tetragonal Ba2InGa7 (P-4m2) / HSE06 / density of states within about 0.4 eV of the Fermi level: 0.237 states/eV per atom
monoclinic In3AlN3As (Pm), neutral indium on the aluminum site, calculated in a cell of 32 atoms / HSE06 / density of states within about 0.4 eV of the Fermi level: 0.092 states/eV per atom
monoclinic Co5Ni (Pm) / OFR2 / density of states within about 0.4 eV of the Fermi level: 0.897 states/eV per atom / spin polarisation near the Fermi level: -64.54 % / largest spin moment on one atom: 1.710 μB
tetragonal La2AuGe (P4/mmm), neutral native gold interstitial, calculated in a cell of 32 atoms / BLYP / density of states within about 0.4 eV of the Fermi level: 0.824 states/eV per atom
hexagonal Zr4GaC3 (P63/mmc), neutral gallium on the zirconium site (6-fold site), calculated in a cell of 48 atoms / HSE06 / density of states within about 0.4 eV of the Fermi level: 0.184 states/eV per atom
PdRh2Se4 (Fd-3m), Ru substituting for Rh, 12.5% Ru / r2SCAN / density of states within about 0.4 eV of the Fermi level: 0.550 states/eV per atom
trigonal FeCoNi3 (P3m1), ruthenium atom occupying a cobalt lattice site (next to 6 Co, 3 Fe and 3 Ni), 12.5% Ru-doped / OFR2 / density of states within about 0.4 eV of the Fermi level: 1.165 states/eV per atom / spin polarisation near the Fermi level: -47.96 % / net spin moment of the cell: 44.94 μB / largest spin moment on one atom: 2.511 μB
monoclinic Sn2GeSi (Cm), neutral tin vacancy defect (next to 3 Ge and 1 Sn), calculated in a cell of 24 atoms / HSE06 / density of states within about 0.4 eV of the Fermi level: 0.141 states/eV per atom
V2Ru3 (I4/mmm), neutral V vacancy, 25-atom cell / PBEsol / density of states within about 0.4 eV of the Fermi level: 0.881 states/eV per atom
hexagonal ScIr3B2 (P6/mmm), magnesium atom occupying a scandium lattice site, 11.1% Mg-doped / r2SCAN+SOC (remark: doubtful: the cells may differ in a second way, such as a distortion that only some of them made, so their differences needn't come from the stated change) / density of states within about 0.4 eV of the Fermi level: 0.310 states/eV per atom
hexagonal LaAuGe (P-6m2), indium atom occupying a germanium lattice site, 1/12 substitution / vdW-DF-cx / density of states within about 0.4 eV of the Fermi level: 0.657 states/eV per atom
CuAl2Ru2 (P4/m) / r2SCAN / density of states within about 0.4 eV of the Fermi level: 0.601 states/eV per atom
tetragonal LuCu2O4 (I41/a), neutral interstitial fluorine atom, calculated in a cell of 28 atoms / AM05 / density of states within about 0.4 eV of the Fermi level: 0.381 states/eV per atom / spin polarisation near the Fermi level: 1.37 % / net spin moment of the cell: 0.244 μB / largest spin moment on one atom: 0.036 μB
tetragonal TiPtNiZn (I-4m2), tantalum atom occupying a titanium lattice site, 1/8 substitution / optB88-vdW / density of states within about 0.4 eV of the Fermi level: 0.728 states/eV per atom
HfTa3Si2 (Fmm2) / r2SCAN / density of states within about 0.4 eV of the Fermi level: 0.525 states/eV per atom
monoclinic Pd2Sb (Cc), bismuth atom occupying an antimony lattice site (9-fold site), 1/12 substitution / r2SCAN / density of states within about 0.4 eV of the Fermi level: 0.291 states/eV per atom
β1-Cu3Al (Fm-3m), Mo substituting for Al, 1 in 8 / WC / density of states within about 0.4 eV of the Fermi level: 0.400 states/eV per atom / spin polarisation near the Fermi level: -3.44 % / net spin moment of the cell: 1.788 μB / largest spin moment on one atom: 1.034 μB
rhombohedral ZrCo3B2 (R-3m) / LDA / density of states within about 0.4 eV of the Fermi level: 0.571 states/eV per atom
SrAu2Zn2 (I4/mmm), Cd substituting for Zn, 25% Cd / BEEF-vdW / density of states within about 0.4 eV of the Fermi level: 0.419 states/eV per atom
WCoNi2 (I-4m2), neutral Ni-on-W antisite, 32-atom cell / HSE06 / density of states within about 0.4 eV of the Fermi level: 0.501 states/eV per atom
tetragonal Mg6InAl (P4/mmm), neutral indium vacancy defect, calculated in a cell of 32 atoms / HLE17 / density of states within about 0.4 eV of the Fermi level: 0.399 states/eV per atom
RuB (Immm), Fe substituting for Ru, 25% Fe / BLYP / density of states within about 0.4 eV of the Fermi level: 0.414 states/eV per atom
tetragonal Ca2PtPd3Si4 (P-4m2) / SCAN+rVV10 / density of states within about 0.4 eV of the Fermi level: 0.429 states/eV per atom
orthorhombic Ca2IrPd3Ga4 (C222) / HSE06 / density of states within about 0.4 eV of the Fermi level: 0.337 states/eV per atom